the magnesium lead silicide Mg6Pb2Si (#71) was studied in r2SCAN, where its bulk elastic modulus equals 47 GPa. Within r2SCAN, SrIn3 (P63/mmc) (no spin) is found to have a heat of formation of -0.43 eV per atom. the magnesium chromium arsenide Mg5CrAs4 (#14) was studied in r2SCAN+rVV10, where its maximum local magnetic moment equals 3.66 μ_B, its magnetisation μ0M equals 0.23 T and its energy advantage of parallel spin alignment over the best alternative arrangement equals 2 meV per magnetic atom. Within r2SCAN, ScWCu2C (I4/mmm) is found to have a heat of formation of -0.06 eV per atom. Within r2SCAN, the barium molybdenum oxide Ba3MoO5 (#140) is found to have a magnetic moment of 0.00 Bohr magnetons per atom. Within r2SCAN, Rb4KBaMg8Ga8(NO)F48·2H2O (#1) is found to have a calculated bandgap energy of 1.12 eV. the lanthanum scandium germanide LaSc2Ge3 (#15) was studied in r2SCAN, where its ρ equals 5.39 g/cm³, its E_compound − E_competing phases equals 180 meV per atom, its crystal binding energy relative to isolated atoms equals 4.68 eV per atom and its D(EF) equals 0.56 per eV per atom. Within r2SCAN+rVV10, the yttrium cobalt selenide Y2Co2Se5 (#71) is found to have an average volume per atom of 23.4 Å^3/atom. the zirconium titanium carbide ZrTi2C (#10) was studied in r2SCAN, where its average volume per atom equals 15.7 Å^3/atom. Mg4HfPd15 intermetallic (#123) was studied in r2SCAN, where its heat of formation equals -0.55 eV per atom. the beryllium nickel oxide Be4NiO5 (#29) was studied in r2SCAN+U, where its magnetic moment equals 0.00 Bohr magnetons per atom. the scandium tin fluoride ScSnF7 (#74) was studied in r2SCAN, where its heat of formation equals -3.34 eV per atom. Ti3Nb2Sb (P-3) was studied in r2SCAN, where its ρ equals 6.94 g/cm³, its E_compound − E_competing phases equals 12 meV per atom, its crystal binding energy relative to isolated atoms equals 5.19 eV per atom and its D(EF) equals 0.96 per eV per atom. the rhodium telluride Rh3Te8 (#148) was studied in r2SCAN, where its magnetic moment equals 0.00 Bohr magnetons per atom. the yttrium tantalum sulfide Y2TaS5 (#62) was studied in r2SCAN+rVV10, where its heat of formation equals -1.89 eV per atom. the platinum titanium telluride PtTi2Te4 (#12) was studied in r2SCAN+rVV10, where its maximum local magnetic moment equals 0.68 μ_B, its magnetisation μ0M equals 0.00 T, its absolute value of the spin polarization at EF equals 0.00 % and its energy advantage of parallel spin alignment over the best alternative arrangement equals -6 meV per magnetic atom. The (110) surface of gallium selenide (#31) was studied in r2SCAN+rVV10, where its surface energy equals 0.60 J/m². the niobium molybdenum nitride NbMo4N3 (#12) was studied in r2SCAN, where its bulk elastic modulus equals 301 GPa. Within r2SCAN, the silver germanide Ag3Ge2 (#74) is found to have a calculated bandgap energy of 0.00 eV. HfCoSn intermetallic (#189) was studied in r2SCAN, where its ρ equals 11.44 g/cm³, its E_compound − E_competing phases equals 13 meV per atom, its crystal binding energy relative to isolated atoms equals 5.16 eV per atom and its D(EF) equals 0.21 per eV per atom. the actinium magnesium silver antimonide AcMgAgSb2 (#156) was studied in AFQMC on the volume (with the RPA's size correction), where its AFQMC atomic volume equals 29.43 Å^3/atom, its volume correction ΔV/V from AFQMC equals -0.7 % and its AFQMC bulk modulus equals 57 GPa. Within r2SCAN+rVV10, Al2Sn3N4 (P3m1) is found to have a heat of formation of -0.69 eV per atom. Within r2SCAN, the indium carbide In3C2 (#2) is found to have an average volume per atom of 20.6 Å^3/atom. Within r2SCAN+rVV10, Sr5Bi6NiO12Br6 (Amm2) is found to have a maximum local magnetic moment of 1.59 μ_B, a magnetisation μ0M of 0.00 T and an energy advantage of parallel spin alignment over the best alternative arrangement of -18 meV per magnetic atom. FePt3 intermetallic (#139) was studied in r2SCAN, where its modulus of rigidity (G) equals 81 GPa and its E-modulus equals 218 GPa. the copper vanadium oxide Cu2VO5 (#15) was studied in r2SCAN, where its maximum local magnetic moment equals 0.55 μ_B, its magnetisation μ0M equals 0.00 T and its energy advantage of parallel spin alignment over the best alternative arrangement equals -41 meV per magnetic atom. The (111) surface of V2CrTcNiAlB4 (Pmm2) was studied in r2SCAN, where its surface energy equals 2.63 J/m². Within r2SCAN, the strontium yttrium scandium arsenide Sr3YScAs4 (#36) is found to have a ρ of 4.41 g/cm³, an E_compound − E_competing phases of 144 meV per atom and a crystal binding energy relative to isolated atoms of 4.16 eV per atom. the titanium manganese ruthenium phosphide TiMn3RuP4 (#12) was studied in r2SCAN+rVV10, where its heat of formation equals -0.70 eV per atom. Within r2SCAN+rVV10, Zr3P6O17F8 (#11) is found to have a heat of formation of -3.00 eV per atom. Within r2SCAN+U, CrVO4 (Cmm2) is found to have a heat of formation of -2.33 eV per atom. the yttrium molybdenum nitride YMo2N5 (#59) was studied in r2SCAN, where its D(EF) equals 0.008 per eV per atom.